Computed values

With ωB97M-V/SMD//B3LYP-D4, we obtain for aqueous-phase Si–O bond scission in the SiO₂ cluster model Si(OSiH₃)F₂-OSiH₃ by HF in the presence of H₃PO₄ (associative mechanism, 3 additional explicit waters, preformed etchant complex at 1 mol/L) (remark: this method missed its lab check; the change with temperature is unreliable) a Gibbs free energy barrier at 80 °C (largest rise from the reactants or any preceding minimum) of 65.4 kJ/mol, a log10 of the Eyring rate constant per bond (s⁻¹) at 80 °C and 1 M preassociated etchant of 3.2, a Gibbs free energy barrier at 160 °C (largest rise from the reactants or any preceding minimum) of 82.9 kJ/mol and a log10 of the Eyring rate constant per bond (s⁻¹) at 160 °C and 1 M preassociated etchant of 3.0.
With ωB97M-V/SMD//B3LYP-D4, we obtain for the aqueous cleavage of the Si-O bond of SiF3-OSO2OH (a cluster model of SiO2 in sulfuric acid) by water (3 further explicit waters, in pure water, associative path) (remark: this method missed its lab check; the change with temperature is unreliable) a Gibbs free energy barrier at 80 °C (largest rise from the reactants or any preceding minimum) of 16.5 kJ/mol, a log10 k (Eyring, per bond, k in s⁻¹, 80 °C, pure water) of 10.4, a Gibbs free energy barrier at 160 °C (largest rise from the reactants or any preceding minimum) of 17.9 kJ/mol and a log10 k (Eyring, per bond, k in s⁻¹, 160 °C, pure water) of 10.8.
Calculations on the aqueous cleavage of the Si-O bond of SiH-O at a corner of the cage Si4O6, whose other corners bear H (a cluster model of hydrogen silsesquioxane) by water (associative route in pure H₂O, 3 explicit waters in addition to the reactants) with ωB97M-V/SMD//B3LYP-D4 (remark: this method missed its lab check; the change with temperature is unreliable) yield a Gibbs free energy barrier at 80 °C (largest rise from the reactants or any preceding minimum) of 62.1 kJ/mol, a log10 k (Eyring, per bond, k in s⁻¹, 80 °C, pure water) of 3.7, a Gibbs free energy barrier at 160 °C (largest rise from the reactants or any preceding minimum) of 75.4 kJ/mol and a log10 k (Eyring, per bond, k in s⁻¹, 160 °C, pure water) of 3.9.
Calculations on the aqueous cleavage of the Zn-O bond of Zn(OH)(H2O)2-OZn(OH)(H2O)2 (a cluster model of an oxide of In, Ga, Zn or Sn, such as IGZO or ITO) by NH2OH (by its O) (plus 3 explicit H2O, etchant conc. 1 M, route beginning with attachment of the incoming group to the metal) with ωB97M-V/SMD//B3LYP-D4 (remark: this method missed its lab check; the change with temperature is unreliable; the metal has fewer neighbors than in many solids, so may react far more easily than its film; the metal may hold too few waters; ωB97M-V's barriers on metals are below measured ones; forms with a further bridge, which can be much lower, were left out) yield an overall free-energy barrier ΔG‡ (80 °C, largest climb from the reactants or any earlier minimum, even an off-pathway one) of 42.7 kJ/mol and a common logarithm of the transition-state theory (TST) rate per bond per second in 1 molar etchant at 80 °C of 6.6.
Calculations on the aqueous cleavage of the Hf-O bond of Hf(OH)3-OZr(OH)3 (a cluster model of doped or mixed HfO2) by OH⁻ (hydrolytic pathway, 1 M etchant, 3 added explicit waters) with ωB97M-V/SMD//B3LYP-D4 (remark: this method missed its lab check; the change with temperature is unreliable; the metal has fewer neighbors than in many solids, so may react far more easily than its film; the metal may hold too few waters; ωB97M-V's barriers on metals are below measured ones; forms with a further bridge, which can be much lower, were left out) yield a Gibbs free energy barrier at 80 °C (largest rise from the reactants or any preceding minimum) of 54.0 kJ/mol and a common logarithm of the transition-state theory (TST) rate per bond per second in 1 molar etchant at 80 °C of 4.9.
Calculations on the aqueous reaction of water with the SiO₂ model cluster Si(OH)F₂-OSi(OH)₃ that breaks the Si–O bond (associative route in pure H₂O, 3 explicit waters in addition to the reactants) with ωB97M-V/SMD//B3LYP-D4 (remark: this method missed its lab check; the change with temperature is unreliable) yield a Gibbs free energy barrier at 80 °C (largest rise from the reactants or any preceding minimum) of 46.8 kJ/mol, a log10 k (Eyring, per bond, k in s⁻¹, 80 °C, pure water) of 5.9, a Gibbs free energy barrier at 160 °C (largest rise from the reactants or any preceding minimum) of 63.5 kJ/mol and a log10 k (Eyring, per bond, k in s⁻¹, 160 °C, pure water) of 5.3.
With ωB97M-V/SMD//B3LYP-D4, we obtain for Si–O scission (cluster: Si(CH₃)₂(OH)-OH, model for: low-k SiCOH, etchant: aq. F⁻) (associative attack at 1 molar etchant, with 3 more water molecules included explicitly) (remark: this method missed its lab check; the change with temperature is unreliable) a Gibbs free energy barrier at 80 °C (largest rise from the reactants or any preceding minimum) of 107.8 kJ/mol and a common logarithm of the transition-state theory (TST) rate per bond per second in 1 molar etchant at 80 °C of -3.1.
With ωB97M-V/SMD//B3LYP-D4, we obtain for In-P bond breaking by HCl(aq) in InP modeled as an In(OH)₂(H₂O)-PH₂ cluster (pathway with the new ligand coordinating to the metal first, 3 additional explicit waters, preformed etchant complex at 1 mol/L) (remark: this method missed its lab check; the change with temperature is unreliable; the metal has fewer neighbors than in many solids, so may react far more easily than its film; the metal may hold too few waters; ωB97M-V's barriers on metals are below measured ones) a Gibbs free energy barrier at 80 °C (largest rise from the reactants or any preceding minimum) of 95.3 kJ/mol and a log10 of the Eyring rate constant per bond (s⁻¹) at 80 °C and 1 M preassociated etchant of -1.2.
With ωB97M-V/SMD//B3LYP-D4, we obtain for the aqueous cleavage of the Si-O bond of Si(CH3)3-OSi(OH)3 (a cluster model of a silylated oxide or low-k film) by NH3 (3 further explicit waters, etchant at 1 mol/L, direct path with no adduct) (remark: this method missed its lab check; the change with temperature is unreliable) a Gibbs free energy barrier at 80 °C (largest rise from the reactants or any preceding minimum) of 120.5 kJ/mol and a common logarithm of the transition-state theory (TST) rate per bond per second in 1 molar etchant at 80 °C of -5.0.
Calculations on the aqueous cleavage of the Si-N bond of Si(OH)3-NHSiH3 (a cluster model of silicon nitride) by NH2OH (by its O) (associative attack at 1 molar etchant, with 3 more water molecules included explicitly) with ωB97M-V/SMD//B3LYP-D4 (remark: this method missed its lab check; the change with temperature is unreliable; ωB97M-V's Si-N barriers are far below those from measured etch rates) yield a Gibbs free energy barrier at 80 °C (largest rise from the reactants or any preceding minimum) of 92.5 kJ/mol and a common logarithm of the transition-state theory (TST) rate per bond per second in 1 molar etchant at 80 °C of -0.8.
With ωB97M-V/SMD//B3LYP-D4, we obtain for the silicon nitride wet-etch step in which H2O cleaves the Si-N bond of the model cluster Si(NH₂)₂F-NHSiH₃ in aqueous solution (associative route in pure H₂O, 6 explicit waters in addition to the reactants) (remark: this method missed its lab check; the change with temperature is unreliable; ωB97M-V's Si-N barriers are far below those from measured etch rates) a Gibbs free energy barrier at 80 °C (largest rise from the reactants or any preceding minimum) of 71.7 kJ/mol, a log10 k (Eyring, per bond, k in s⁻¹, 80 °C, pure water) of 2.3, a Gibbs free energy barrier at 160 °C (largest rise from the reactants or any preceding minimum) of 89.3 kJ/mol and a log10 k (Eyring, per bond, k in s⁻¹, 160 °C, pure water) of 2.2.
Calculations on the GeH₃-SiH₃ + CH3C(O)OOH reaction in water (Ge-Si bond oxidation, cluster model of SiGe) (3 additional explicit water molecules, 1 M etchant, single-step oxidation) with ωB97M-V/SMD//B3LYP-D4 (remark: this method missed its lab check; the change with temperature is unreliable; ωB97M-V's barriers for Ge and SiGe are far above those from measured etch rates) yield a Gibbs free energy barrier at 80 °C (largest rise from the reactants or any preceding minimum) of 122.9 kJ/mol and a common logarithm of the transition-state theory (TST) rate per bond per second in 1 molar etchant at 80 °C of -5.3.